tetragonal SrPd4SnAs2 (P4/mmm, No. 123) by r²SCAN → principal component of the electric field gradient at the strontium site -2.07 ×10²¹ V/m², asymmetry parameter η of the Sr EFG tensor 0.00, unsigned quadrupole coupling constant (QCC) of Sr 15.3 MHz, highest pure quadrupole resonance frequency of strontium 2.54 MHz, principal component of the electric field gradient at the tin site 2.58 ×10²¹ V/m², asymmetry parameter η of the Sn EFG tensor 0.00
tetragonal Nb2Rh2InSb (I-42d, No. 122) by r²SCAN → closest Rh–Sb contact distance 2.64 Å, closest Nb–Rh contact distance 2.66 Å, closest Rh–In contact distance 2.70 Å
trigonal La2Pd3PtSn2 (P3m1, No. 156) by r²SCAN → La 5d PDOS at E_F (states/eV/La atom) 0.60, La 4f PDOS at E_F (states/eV/La atom) 0.083, Pd 4d PDOS at E_F (states/eV/Pd atom) 0.27, Pt 5d PDOS at E_F (states/eV/Pt atom) 0.24, Sn 5s PDOS at E_F (states/eV/Sn atom) 0.031, Sn 5p PDOS at E_F (states/eV/Sn atom) 0.84
orthorhombic NbWB3 (Cmcm, No. 63) by r²SCAN → elastic stiffness C44 236 GPa, elastic stiffness C55 256 GPa, elastic stiffness C66 244 GPa
tetragonal VRu5Ga4 (P4/mmm, No. 123) by r²SCAN → V 3d PDOS at E_F (states/eV/V atom) 0.24, Ru 4d PDOS at E_F (states/eV/Ru atom) 0.98, Ga 4s PDOS at E_F (states/eV/Ga atom) 0.007, Ga 4p PDOS at E_F (states/eV/Ga atom) 0.11
HfIr3Zn2 (Cmmm) by r²SCAN → volume per atom 14.8 Å³/atom
monoclinic NaFeMo2O8 (C2/c, No. 15) by r²SCAN+U → elastic stiffness C46 -7.1 GPa
triclinic C18H16CuNa2O16 (P-1, No. 2) by r²SCAN+rVV10 → electron occupation of the 3d subshell per copper atom 9.3, centroid of the occupied Cu 3d PDOS (E_VBM = 0) -2.08 eV, electron occupation of the 1s subshell per hydrogen atom 0.5, centroid of the occupied H 1s PDOS (E_VBM = 0) -6.72 eV, electron occupation of the 2p subshell per carbon atom 2.4, centroid of the occupied C 2p PDOS (E_VBM = 0) -5.12 eV
hexagonal PdAuO2 (P6_3/mmc, No. 194) by r²SCAN → average net Bader charge per Pd atom 1.25 e, average net Bader charge per Au atom 0.48 e, average net Bader charge per O atom -0.86 e
monoclinic PuHfF7 (P2_1, No. 4) by r²SCAN+U → electron occupation of the 2p subshell per fluorine atom 5.5, centroid of the occupied F 2p PDOS (E_VBM = 0) -5.55 eV
trigonal AcCrMoO6 (P312, No. 149) by r²SCAN+U → total magnetic moment per atom 0.33 Bohr magnetons per atom
hexagonal Y3Mg3PdCuAu (P-6, No. 174) by r²SCAN → unsigned quadrupole coupling constant (QCC) of Cu 3.62 MHz, highest pure quadrupole resonance frequency of copper 1.81 MHz
V2Te2O7F2 (P-1) by r²SCAN+U+rVV10 → average net Bader charge per V atom 2.17 e, average net Bader charge per Te atom 2.56 e, average net Bader charge per O atom -1.13 e, average net Bader charge per F atom -0.76 e
orthorhombic NbV4Mo3 (Pmmm, No. 47) by r²SCAN → ΔH_f -0.08 eV per atom
orthorhombic Sr7HfN6 (Pbcn, No. 60) by r²SCAN → energy above the convex hull 25 meV/atom, crystal binding energy relative to isolated atoms 4.37 eV per atom, ρ 5.17 g/cm³, ΔH_f (incl. SOC) -0.962 eV per atom
Ag5NiCl12 (C2/m) by r²SCAN+U+rVV10 → energy above the convex hull 39 meV/atom, ρ 4.16 g/cm³